Computed values

With RPBE on r²SCAN geometries, we obtain for vanadium on an aluminum site at a coherent twin boundary (CTB) on (111) in aluminum (space group Fm-3m) (remark: not checked against measurements; the reference site may not be converged; this method finds another magnetic state) a segregation energy (on the site nearest the fault plane, negative if bound) of -0.007 eV.

Calculations on Rh on Nb's site at the coherent twin boundary on (112) in Nb (space group Im-3m) (after sliding sideways from the ideal structure) with PBEsol on r²SCAN geometries (remark: not checked against measurements) yield a segregation energy (on the site nearest the fault plane, negative if bound) of 0.102 eV.

Calculations on chromium on a scandium site at a coherent twin boundary (CTB) on (111) in scandium trialuminide (space group Pm-3m) with r²SCAN (remark: not checked against measurements; the reference site may not be converged) yield a segregation energy (on the site nearest the fault plane, negative if bound) of -0.038 eV, a segregation energy (on the lowest site near the fault, negative if bound) of -0.089 eV and a change in the fault energy per 1% of sites (estimated for a dilute random solution) of -0.6 mJ/m².

Calculations on Ge on N's site at the I1 stacking fault on (0001) in GaN (space group P63mc) (charge -1) with HSE06 on r²SCAN geometries (remark: not checked against measurements) yield a segregation energy (on the site nearest the fault plane, negative if bound, from the side of the polar fault on which the guest's energy is lower) of -0.070 eV.

With r²SCAN, we obtain for Pt-site Mg at the (111) ISF in platinum (space group Fm-3m) (remark: not checked against measurements) a segregation energy (on the site nearest the fault plane, negative if bound) of -0.016 eV and a segregation energy (on the lowest site near the fault, negative if bound) of -0.073 eV.

Calculations on Pb_Re at the (0001) I2 stacking fault in rhenium (space group P63/mmc) with r²SCAN (remark: not checked against measurements; the reference site may not be converged) yield a segregation energy (on the site nearest the fault plane, negative if bound) of -0.123 eV.

With r²SCAN, we obtain for thallium on a silicon site at an antiphase domain boundary lying on (110) in silicon carbide (space group F-43m) (after sliding sideways from the ideal structure, charge -1) (remark: not checked against measurements; the reference site may not be converged) a segregation energy (on the site nearest the fault plane, negative if bound) of 0.022 eV and a segregation energy (on the lowest site near the fault, negative if bound) of -0.324 eV.

Calculations on tantalum on the tungsten sublattice at the γus configuration for (112) slip by 1/2[11-1] in tungsten (space group Im-3m) with r²SCAN (remark: not checked against measurements) yield a segregation energy (on the site nearest the fault plane, negative if bound) of 0.033 eV.

Calculations on nitrogen interstitial at an intrinsic-type stacking fault with (111) fault plane in gold (space group Fm-3m) with RPBE on rescaled r²SCAN geometries (VASP) (remark: not checked against measurements) yield a segregation energy (on the lowest site in the fault, negative if bound) of -0.044 eV.

Calculations on tantalum on the tungsten sublattice at the (110) stacking fault in tungsten disilicide (space group I4/mmm) (with a shift of 1/4[1-11]) with PBEsol on r²SCAN geometries (remark: not checked against measurements) yield a segregation energy (on the site nearest the fault plane, negative if bound) of -0.069 eV and a segregation energy (on the lowest site near the fault, negative if bound) of -0.108 eV.

Calculations on H interstitial at the (111) CTB in boron arsenide (space group F-43m) (a rotation twin, charge +1) with PBEsol on r²SCAN geometries (remark: not checked against measurements) yield a segregation energy (on the lowest site in the fault, negative if bound, from the side of the polar fault on which the guest's energy is lower) of -0.076 eV.

Calculations on Ag-site Sb at the (111) ISF in elemental silver (space group Fm-3m) with RPBE on rescaled r²SCAN geometries (VASP) (remark: not checked against measurements) yield a segregation energy (on the site nearest the fault plane, negative if bound) of -0.032 eV.

With PBEsol on r²SCAN geometries, we obtain for platinum on the molybdenum sublattice at the γus configuration for (112) slip by 1/2[11-1] in molybdenum (space group Im-3m) (remark: not checked against measurements) a segregation energy (on the site nearest the fault plane, negative if bound) of -1.081 eV.

With rev-vdW-DF2, we obtain for Co/Si-terminated CoSi(100) with one Co atom 0.1 Å below the surface replaced by Ti (remark: this method missed its lab check on pure metals) a segregation energy (from the like site 4.3 Å deep, negative if this site is favored) of -1.04 eV.

Calculations on V on Al's site at the antiphase boundary on (112) in RuAl (space group Pm-3m) (with a shift of 1/2[11-1], after sliding sideways from the ideal structure) with r²SCAN (remark: not checked against measurements) yield a segregation energy (on the site nearest the fault plane, negative if bound) of 0.052 eV.

With rev-vdW-DF2, we obtain for substitutional Ta on the Si site 3.1 Å below the Ni-terminated δ-Ni2Si(100) surface (axes b < a < c) (remark: this method missed its lab check on pure metals; reference state: metastable, as a structure with a displaced host atom lies lower) a segregation energy (from the like site 3.5 Å deep, negative if this site is favored) of -0.01 eV.

Calculations on ruthenium on the copper sublattice at the γus configuration for (110) slip by 1/2[1-10] in copper (space group Fm-3m) with RPBE on r²SCAN geometries (remark: not checked against measurements) yield a segregation energy (on the site nearest the fault plane, negative if bound) of 0.232 eV and a segregation energy (on the lowest site near the fault, negative if bound) of 0.015 eV.

Calculations on gallium on a boron site at a coherent twin boundary (CTB) on (111) in boron nitride (space group F-43m) (a rotation twin, charge 0) with PBEsol on r²SCAN geometries (remark: not checked against measurements) yield a segregation energy (on the site nearest the fault plane, negative if bound) of -0.148 eV and a segregation energy (on the lowest site near the fault, negative if bound) of -0.139 eV.

With rev-vdW-DF2, we obtain for bromine incorporated at one Sc lattice site 2.6 Å beneath the ScSi(010) surface (Sc-terminated) (axes c < a < b, Br relaxes off the site) (remark: this method missed its lab check on pure metals; run without spin, though it may be magnetic; reference state: run without spin, though it may be magnetic; reference state: metastable, as a structure with a displaced host atom lies lower) a segregation energy (from the like site 4.8 Å deep, negative if this site is favored) of 0.06 eV.

With PBEsol on r²SCAN geometries, we obtain for Al-site Mn at the (111) ISF in aluminium phosphide (space group F-43m) (charge -1) (remark: not checked against measurements) a segregation energy (on the site nearest the fault plane, negative if bound, from the side of the polar fault on which the guest's energy is lower) of 0.036 eV and a segregation energy (on the lowest site near the fault, negative if bound, from the side of the polar fault on which the guest's energy is lower) of -0.006 eV.

With HSE06 on r²SCAN geometries, we obtain for sulfur on an arsenic site at an antiphase domain boundary lying on (110) in aluminum arsenide (space group F-43m) (after sliding sideways from the ideal structure, charge +1) (remark: not checked against measurements; the reference site may not be converged) a segregation energy (on the site nearest the fault plane, negative if bound) of 0.569 eV and a segregation energy (on the lowest site near the fault, negative if bound) of -0.113 eV.

With PBEsol on rescaled r²SCAN geometries (VASP), we obtain for tin on a phosphorus site at an antiphase domain boundary lying on (110) in gallium(III) phosphide (space group F-43m) (after sliding sideways from the ideal structure, charge -1) (remark: not checked against measurements; the reference site may not be converged) a segregation energy (on the site nearest the fault plane, negative if bound) of -0.501 eV.

With r²SCAN, we obtain for antimony on a tantalum site at a coherent twin boundary (CTB) on (112) in tantalum metal (space group Im-3m) (after sliding sideways from the ideal structure) (remark: not checked against measurements; the reference site may not be converged) a segregation energy (on the site nearest the fault plane, negative if bound) of -0.100 eV.

With PBEsol on r²SCAN geometries, we obtain for C_Al at the (11-20) prismatic stacking fault in aluminum nitride (space group P63mc) (with a shift of 1/2[1-101], charge +1) (remark: not checked against measurements) a segregation energy (on the site nearest the fault plane, negative if bound) of -0.121 eV and a segregation energy (on the lowest site near the fault, negative if bound) of -0.422 eV.